Computed values

With r2SCAN meta-GGA, we obtain for Lu3Fe2Ge7 (Cmmm) a shear modulus G of 35 GPa and an E of 94 GPa. With r2SCAN+rVV10, we obtain for CuSi2P3 (Cc) a shear modulus G of 66 GPa and an E of 165 GPa. With r2SCAN meta-GGA, we obtain for L12 MnZn3 (Pm-3m) a shear modulus G of 60 GPa and an E of 149 GPa. With r2SCAN meta-GGA, we obtain for Ca7MgIr16O48 (No. 2) a shear modulus G of 48 GPa and an E of 127 GPa. Calculations on Ga3Ir(NO2)4(NO3)16 (P1) with r2SCAN meta-GGA yield a shear modulus G of 6 GPa and an E of 14 GPa. Calculations on Mn4Ta2O9 (No. 165) with r2SCAN+U yield a shear modulus G of 56 GPa and an E of 150 GPa. Calculations on Ba3Pt2Zn2As4 (C2/m) with r2SCAN meta-GGA yield a shear modulus G of 25 GPa and an E of 63 GPa. With r2SCAN meta-GGA, we obtain for Sm2RhGe3 (P63/mmc) a shear modulus G of 62 GPa and an E of 154 GPa. With r2SCAN meta-GGA, we obtain for Ni5Zn2Si (No. 65) a shear modulus G of 81 GPa and an E of 214 GPa. Calculations on beta-CaB4O7 with r2SCAN meta-GGA yield a shear modulus G of 124 GPa and an E of 288 GPa. With r2SCAN meta-GGA, we obtain for ScZr2N2 (No. 71) a shear modulus G of 98 GPa and an E of 245 GPa. With r2SCAN meta-GGA, we obtain for YZr3N4 (No. 12) a shear modulus G of 158 GPa and an E of 388 GPa. With r2SCAN meta-GGA, we obtain for K2NiF4-type Rb2MgF4 (I4/mmm) a shear modulus G of 23 GPa and an E of 59 GPa. With r2SCAN meta-GGA, we obtain for Sc2InSe4 (No. 63) a shear modulus G of 29 GPa and an E of 75 GPa. Calculations on Bi2TeS2 (Pnma) with r2SCAN+rVV10 yield a shear modulus G of 11 GPa and an E of 29 GPa. With r2SCAN meta-GGA, we obtain for BaAuAl2Ge (No. 107) a shear modulus G of 40 GPa and an E of 99 GPa.